Simulation summary

| crystal | space group | case | functional | magnetic moment [μB per atom] |
|---|---|---|---|---|
| La2FeSiO6 | P4/mmm, #123 | - | PBE | 0.27 |
| iron niobium selenide FeNbSe4 | P-6m2, #187 | +1.5% uniaxial strain along [11-20], other dimensions held | rev-vdW-DF2 | 0.24 |